According to DFT-HSE06, extra O atom at an interstitial site near the SiO2/Si3N4 interface (host a-SiO2, depth from interface 1: 5.5 Å, bonded neighbors: 2 Si at q = 0, 2 Si at q = -2) (remark: one site in one model; a metastable level; not converged with the cell's size; its depth differs with its charge; this method missed its lab check) has a (-1/-2) charge transition level above the a-Si3N4 VBM of 1.58 eV, a trap depth below the conduction band of amorphous Si3N4, -1/-2 transition of 2.86 eV, a (-1/-2) charge transition level above the a-SiO2 VBM of 3.97 eV and a trap depth below the conduction band of amorphous SiO2, -1/-2 transition of 3.50 eV.